Calculated properties

crystal, space group, system, method, remark, result
In in place of one Si atom in the top plane of the Co/Si-terminated CoSi(100) surface, -, -, r2SCAN+rVV10 on rescaled rev-vdW-DF2 geometries, the same calculation in rev-vdW-DF2 missed its lab check on pure metals; the slab may have a lower magnetic state, "segregation energy (from the like site 4.4 Å deep, negative if this site is favored) -2.02 eV"
hexagonal AlN, P6_3mc, "C on N's site at the I1 stacking fault on (0001), charge -1", DFT (r2SCAN), not checked against measurements, "segregation energy (on the site nearest the fault plane, negative if bound, from the side of the polar fault on which the guest's energy is lower) 0.015 eV; segregation energy (on the lowest site near the fault, negative if bound, from the side of the polar fault on which the guest's energy is lower) 0.001 eV"
Ru, P63/mmc, Mn on Ru's site at the coherent twin boundary on (10-11), PBEsol on r2SCAN geometries, not checked against measurements; this method finds another magnetic state, "segregation energy (on the tighter site in the fault plane, negative if bound) -0.306 eV"
one tin atom incorporated on the tantalum sublattice of TaSi2 at 0.8 Å below the silicon-terminated (10-12) face, -, Sn relaxes off the site, r2SCAN+rVV10 on rescaled rev-vdW-DF2 geometries, "the same calculation in rev-vdW-DF2 missed its lab check on pure metals; reference state: metastable, as a structure with a displaced host atom lies lower", "segregation energy (from the like site 4.2 Å deep, negative if this site is favored) -3.43 eV"
Au, Fm-3m, Co on Au's site at the coherent twin boundary on (111), RPBE on r2SCAN geometries, not checked against measurements; an electronic state is unsure, "segregation energy (on the site nearest the fault plane, negative if bound) 0.050 eV; segregation energy (on the lowest site near the fault, negative if bound) 0.015 eV"
cubic Ge, Fd-3m, "Hf on Ge's site at the extrinsic stacking fault on (111), charge 0", HSE06 on r2SCAN geometries (VASP), not checked against measurements, "segregation energy (on the site nearest the fault plane, negative if bound) -0.085 eV; segregation energy (on the lowest site near the fault, negative if bound) -0.128 eV"
molybdenum substituting for a single silicon atom 0.6 Å beneath the nickel-terminated (100) surface of delta-Ni2Si, -, axes b < a < c, BEEF-vdW on rescaled rev-vdW-DF2 geometries, "the same calculation in rev-vdW-DF2 missed its lab check on pure metals; reference state: metastable, as a structure with a displaced host atom lies lower", "segregation energy (from the like site 3.5 Å deep, negative if this site is favored) -0.21 eV"
cubic Rh, Fm-3m, Cu on Rh's site at the top of the slip by 1/6[11-2] on (111), PBEsol on r2SCAN geometries, not checked against measurements, "segregation energy (on the site nearest the fault plane, negative if bound) -0.131 eV"
cubic Mo, Im-3m, Zn on Mo's site at the coherent twin boundary on (112), DFT (r2SCAN), not checked against measurements, "segregation energy (on the site nearest the fault plane, negative if bound) 0.000 eV; segregation energy (on the lowest site near the fault, negative if bound) -0.201 eV"
hexagonal SiC, P6_3mc, "C on Si's site at the double Shockley stacking fault (6,2) on (0001), 4H polytype, Zhdanov numbers counted towards the Si face, charge 0", PBEsol on rescaled r2SCAN geometries (VASP), not checked against measurements, "segregation energy (on the site nearest the fault plane, negative if bound, from the bulk's cubic site) 0.013 eV"
cubic GaAs, F-43m, "Be on Ga's site at the extrinsic stacking fault on (111), charge -1", PBEsol on rescaled r2SCAN geometries (VASP), not checked against measurements; uncertain by about 0.005 eV from the potential step across the fault, "segregation energy (on the site nearest the fault plane, negative if bound, from the side of the polar fault on which the guest's energy is lower) 0.013 eV"
substitutional Br at a top-layer Si site of the Si-terminated IrSi(011) surface, -, "axes b < a < c, Br relaxes off the site", RPBE on rescaled rev-vdW-DF2 geometries, "the same calculation in rev-vdW-DF2 missed its lab check on pure metals; reference state: a whole plane shifted sideways, so it may depend on the slab's size", "segregation energy (from the like site 4.5 Å deep, negative if this site is favored) -3.09 eV"
InAs, F-43m, "Sn on As's site at the antiphase boundary on (110), after sliding sideways from the ideal structure, charge -1", PBEsol on r2SCAN geometries, not checked against measurements; the reference site may not be converged, "segregation energy (on the site nearest the fault plane, negative if bound) -0.475 eV"
AlP, F-43m, "Y on Al's site at the intrinsic stacking fault on (111), charge 0", r2SCAN (VASP), not checked against measurements, "segregation energy (on the site nearest the fault plane, negative if bound) -0.161 eV; change in the fault energy per 1% of sites (of the Al sites, estimated for a dilute random solution) -3.4 mJ/m²"
Pt, Fm-3m, Fe on Pt's site at the intrinsic stacking fault on (111), DFT (r2SCAN), not checked against measurements; this method probably overstates the magnetism, "segregation energy (on the site nearest the fault plane, negative if bound) 0.031 eV; segregation energy (on the lowest site near the fault, negative if bound) -0.033 eV"
cubic ZnSe, F-43m, "I on Se's site at the intrinsic stacking fault on (111), charge +1", DFT (r2SCAN), not checked against measurements, "segregation energy (on the site nearest the fault plane, negative if bound, from the side of the polar fault on which the guest's energy is lower) -0.013 eV; segregation energy (on the lowest site near the fault, negative if bound, from the side of the polar fault on which the guest's energy is lower) -0.015 eV"
hexagonal Ti, P6_3/mmc, Sc on Ti's site at the I2 stacking fault on (0001), PBEsol on r2SCAN geometries, not checked against measurements, "segregation energy (on the site nearest the fault plane, negative if bound) 0.042 eV; segregation energy (on the lowest site near the fault, negative if bound) 0.005 eV"
cubic RuAl, Pm-3m, "Ru on Al's site at the antiphase boundary on (112), with a shift of 1/2[11-1], after sliding sideways from the ideal structure", DFT (r2SCAN), "not checked against measurements; the guest's magnetic state differs between sites; may be too low, as whole planes slid", "segregation energy (on the site nearest the fault plane, negative if bound) -0.948 eV"
hexagonal GaN, P6_3mc, "Y on Ga's site at the inversion domain boundary of the type IDB* on (10-10), charge 0", HSE06 on r2SCAN geometries, not checked against measurements, "segregation energy (on the site nearest the fault plane, negative if bound) -0.134 eV"
cubic Al3Sc, Pm-3m, "Mo on Sc's site at the antiphase boundary on (111), with a shift of 1/2[1-10]", PBEsol on rescaled r2SCAN geometries (VASP), not checked against measurements; the reference site may not be converged, "segregation energy (on the site nearest the fault plane, negative if bound) -0.762 eV"
BN, F-43m, "Sn on N's site at the intrinsic stacking fault on (111), charge -1", DFT (r2SCAN), not checked against measurements, "segregation energy (on the site nearest the fault plane, negative if bound, from the side of the polar fault on which the guest's energy is lower) -0.439 eV"
cubic Ta, Im-3m, Cd on Ta's site at the top of the slip by 1/2[1-11] on (110), PBEsol on r2SCAN geometries, not checked against measurements, "segregation energy (on the site nearest the fault plane, negative if bound) 0.025 eV"
cubic Cu, Fm-3m, Co on Cu's site at the coherent twin boundary on (111), DFT (r2SCAN), not checked against measurements; an electronic state is unsure, "segregation energy (on the site nearest the fault plane, negative if bound) 0.111 eV; segregation energy (on the lowest site near the fault, negative if bound) 0.000 eV"
C, Fd-3m, "Sn on C's site at the coherent twin boundary on (111), charge 0", DFT (r2SCAN), not checked against measurements, "segregation energy (on the site nearest the fault plane, negative if bound) -0.486 eV; change in the fault energy per 1% of sites (estimated for a dilute random solution) -14.3 mJ/m²"